crystal  space group  case  theory  largest paramagnetic-state d-shell local moment at long times [μ_B]  maximum short-time (τ = 0) d-shell moment [μ_B]
Ti2IrCo  R-3m  -  PBEsol+DMFT  0.852  1.600
Ga$_2$Mn$_2$Si  P-3m1  (0001)-oriented surface, t$_{film}$ = 14.9 Å  PBEsol+DMFT  2.916  3.209